crystal; symmetry; system; theory; result
GeSi2N4; Cc; +2% biaxial strain in the (001) plane, other dimensions held; GFN1-xTB (tight binding); electron effective mass 0.62 m_e
SnZrSrBaO6; P4/nmm; -; PBE0@PBE; theoretical band gap 6.87 eV
Cd2SSe; P3m1; constrained to the Hg2SSe lattice; DFT-PBE; bulk modulus 41 GPa
cubic LaAlO3; Pm-3m; -1.5% uniaxial strain along [111]; DFT (LDA); lowest optical phonon at the zone centre (negative if imaginary) 163.2 cm⁻¹